Computed values

DFT (LDA) predicts that Si-doped polar orthorhombic ZrO2 (Pca2₁) with Si on 6.25% of cation sites ((001) film at -1% biaxial strain, one quasi-random Zr30Si2O64 cell, uniform polarization reversal with oxygen crossing the cation planes, through Pbcm) (remark: not checked against measurements) has a polarization switching barrier of 145.5 meV per formula unit, an energy difference between the reversed and initial states at fixed dopant positions of -4.4 meV per formula unit and a spontaneous polarisation along c, taken as half the switched charge of 79.6 μC/cm².
r2SCAN+rVV10//rev-vdW-DF2 predicts that the elementary step SiFI3* → SiFI2* + I* on Si-terminated MoSi2(10-11) (hexagonal phase) (remark: not checked against measurements; an adsorbate has partly split; the surface itself rearranges) has a reaction energy for separately adsorbed reactants and products of -1.56 eV.
scalar-relativistic CCSD(T) gives an isolated pair of neutral Ir and Pb atoms (lowest electronic state found, head-on collision, by centre-of-mass energy) (remark: not checked against measurements) a closest-approach distance at 300 eV of 1.052 angstrom.
transition-state theory on RPBE//r2SCAN+rVV10 gives the reaction O-AlEt2* + NH3 → O-AlEt(NH2)* + C2H6 (co-reactant's ligand exchange; following O-H* + AlEt3 → O-AlEt2* + C2H6; the grafted Al is bonded to one O and one OH of the surface) on low-cristobalite SiO2(101) with 4.9 single silanol groups per square nanometre (1.63 nm² cell) (remark: r2SCAN+rVV10 missed its lab check on barriers) a log10[k(400 °C)/s⁻¹], starting from the adsorbed state of 6.0.
HSE06-D3(BJ) on r2SCAN+rVV10 geometries predicts that an antiparallel bilayer of SnS2 on ZrS2 midway between AbC AcB and AbC BaC stacking (sites lettered from the bottom, anions in capitals, strained to a common lattice) (remark: not checked against measurements) has an electrostatic potential difference (vacuum above minus vacuum below) of 9.5 mV.
r2SCAN ΔSCF gives the O atom (of those within 4 Å) whose 1s level changes most at an O vacancy holding one H (charge +1) in amorphous phase of In-Ga-Zn-O with 3:1:1 cation stoichiometry (remark: not checked against measurements; a learned potential made the glass; without the cell's charged background, about 0.2 eV higher per unit of positive charge; some sites include a lasting rearrangement of the glass) a site-averaged O 1s CLS (12 sites, site BE minus mean O BE in the defect-free film) of 0.18 eV, an O 1s chemical shift with respect to the average O 1s binding energy in the defect-free film, lowest of 12 sites of -0.34 eV and an O 1s binding energy minus its mean over O atoms in the defect-free film, highest of 12 sites of 1.09 eV.
LAK on r2SCAN geometries predicts that a Zn atom (bonded to 4 O; 3.62 Å from the defect) at an O vacancy holding one H (charge -1; as H on metal; the missing O was bonded to 2 Ga and 1 Zn; nearest metals Ga at 1.8 Å, Zn at 2.0 Å, Ga at 2.8 Å, Zn at 3.1 Å and Zn at 3.6 Å) in underdense amorphous InGaZnO4 of density 5.24 g/cm³ (remark: such values missed their lab check; a learned potential made the glass; it may ionize in a larger cell; metals trap two of the electrons, and in HSE06 such forms are almost never as stable as charge +1) has a C_Q(⁶⁷Zn) of 30.8 MHz.
PBEsol on rescaled r2SCAN geometries gives a free-standing 0.77 nm thick (100) film of NiSi in Pnma (12 atomic layers, both faces Si-terminated and cut 0.87 Å above the next Ni layer, with 5.4 F atoms/nm² adsorbed in an ordered layer on the top face, 300 K, current along [010]) (remark: not checked against measurements) a Sharvin conductance per unit width with E_F shifted by -0.2 eV of 7.04 G₀/nm, a Sharvin conductance per unit width with E_F shifted by -0.1 eV of 6.53 G₀/nm, a Sharvin conductance per unit width with E_F shifted by +0.1 eV of 5.42 G₀/nm and a Sharvin conductance per unit width with E_F shifted by +0.2 eV of 5.07 G₀/nm.
RPBE + Boltzmann transport gives B2 ScAg (remark: the same calculation in r2SCAN missed its lab check) an electron-phonon resistivity ρ_e-ph at T = 295 K of 18.4 uOhm cm, an electron-phonon resistivity ρ_e-ph at T = 373 K of 23.4 uOhm cm and an electron-phonon resistivity ρ_e-ph at T = 673 K of 42.2 uOhm cm.
ωB97M-V//ωB97X-D3(BJ) predicts that the gas-phase dissociation Si(OMe)2(OtBu) → Si(OMe)2 + OtBu (remark: not checked against measurements) has a BDE(0 K) of 2.71 eV.
harmonic transition-state theory on RPBE//rev-vdW-DF2 predicts that the reaction MoH(CO)2* → MoH(CO)* + CO* on Mo(110) has a base-10 logarithm of the forward reaction rate constant in s⁻¹ at 200 °C of 8.4, a base-10 logarithm of the forward reaction rate constant in s⁻¹ at 300 °C of 9.3, a base-10 logarithm of the forward reaction rate constant in s⁻¹ at 400 °C of 9.9 and a log₁₀(k_−1/s⁻¹), reverse step, per site with θ = 1 for each reacting adsorbate, T = 300 °C of 10.6.
rev-vdW-DF2//r2SCAN+rVV10 gives the reaction MoO2Cl2 → MoO2Cl* + Cl* at a full inhibitor layer of ethanethiol (bound by EtSH → C2H5S* + ½ H2; 5.0 per nm²), less one molecule per cell, on clean TiN(100) (1.78 nm² cell) (remark: not checked against measurements; from a constrained structure, not a true saddle; its electronic state is in doubt; the inhibitors move aside, over an unknown barrier) a transition-state level, with the zero of energy at the separated reactants of -1.87 eV, a surface reaction barrier starting from the adsorbed state of 0.58 eV and a transition-state destabilization by the inhibitor (positive if raised), inhibited minus uninhibited surface at their respective best sites of 1.38 eV.
rev-vdW-DF2//r2SCAN+rVV10 gives AlEt3 adsorbed on fluorinated monoclinic HfO2(-111), with 18.3 F per nm² (coverage 0.76 per nm², intact) (remark: not checked against measurements; partly dissociated, with a bond stretched by over 18%; counts from the monomer, though the vapour can be largely dimers; the surface is metastable, as it has a lower form; a bond of the surface opens) an adsorption energy E_ads (negative = exothermic) of -0.87 eV.
LAK on r2SCAN geometries gives a Ga atom (bonded to 4 O at 1.85 to 1.91 Å) in a-In-Ga-O (cation ratio In:Ga = 1:5) (defect-free, quenched sample 1) (remark: such values missed their lab check; a learned potential made the glass) a ⁷¹Ga C_Q of -21.5 MHz.
r2SCAN + a Boltzmann size-effect model gives α′-Ag3In in Pm-3m ((111) top surface, current in that plane and perpendicular to [10-1], single crystal with fully diffuse surfaces) (remark: not checked against measurements; its bulk resistivity comes from a calculation that missed its lab check) a ρ_film (5 nm, 295 K) of 14.5 uOhm cm, a ρ_film (10 nm, 295 K) of 10.2 uOhm cm and a ρ_film (20 nm, 295 K) of 7.94 uOhm cm.
ωB97M-V//ωB97X-D3(BJ) gives the gas-phase dissociative electron attachment e⁻ + ReO(OMe) → Re(OMe) + O⁻ (remark: not checked against measurements) a thermochemical onset at 0 K of 5.43 eV.